Calculated properties

At the PBEsol level, ordered AgBr0.5I0.5 (space group P4/mmm) (cell parameters taken from Na2BrI) shows a mean distance to the nearest neighbour of 3.091 Å and a mean distance from the Ag site to its 6 nearest neighbours of 3.096 Å. According to r2SCAN, BaCu3O4 (space group Cmmm) (uniaxial strain ε = +0.75% along [001]) (remark: doubtful) has a largest spin moment on one atom of 0.526 μB and an energy relative to the unstrained cell of 0.063 meV/atom. According to rev-vdW-DF2, WSSe (space group P-6m2) (+1% biaxial strain in the (0001) plane, other dimensions held) has a hole mass (harmonic mean over directions) of 0.740 m_e, an energy relative to the unstrained cell of 2.938 meV/atom and a mean in-plane stress, positive in tension of 2.528 GPa. According to optPBE-vdW, Mn2Al (space group I4/mmm) (biaxial ε∥ = +0.5%, (110) plane) has a volume of 11.7 Å³/atom. At the HSE12s level, CaCrF6 (space group R-3) (remark: doubtful: it relaxed to a cell whose proportions differ from the given one's by over 8%) shows a net magnetic moment of 0.25 μB/atom. According to GFN1-xTB (tight binding), TiPt2S2Se4 (space group P-3m1) (biaxial ε∥ = -1%, (0001) plane) (remark: doubtful: it relaxed to a cell whose proportions differ from the given one's by over 8%) has a volume of 17.9 Å³/atom. According to SevenNet-l3i5 (machine-learned potential), ScGa2AlN4 (space group I-4) has an elastic constant C44 of 104.7 GPa, a Poisson's ratio (Hill average) of 0.304, a longitudinal speed of sound in a polycrystal of 7.510 km/s, a transverse speed of sound in a polycrystal of 3.983 km/s and an elastic Debye temperature of 576.3 K. At the PBEsol level, Hf3Rh2PtAl3 (space group P-62m) shows a formation energy of -0.90 eV/atom. At the PBEsol level, SrGa2PtO6 (space group R-3) shows a volume of 13.6 Å³/atom. According to SCAN, LaY4AlO9 (space group Cm) (remark: doubtful: it includes the strain energy of another functional's geometry) has a formation energy of -3.79 eV/atom. At the AM05 level, W3Si4 (space group I4/mmm) shows a calculated band gap of 0.00 eV. At the HSE06 level, Rb2LiScH6 (space group Fm-3m) shows a mean electron effective mass of 0.77 m_e.